First-principles data

Within BEEF-vdW, a (010)-oriented surface of triclinic InGaB2As4 (space group No. 1) (7.4 Å thick film) is found to have an electron affinity of 4.7 eV. A (010)-oriented surface of monoclinic ScPb2BiO6 (space group No. 14) (11.7 Å thick film) was studied in r2SCAN+rVV10, where its electron affinity equals 4.7 eV.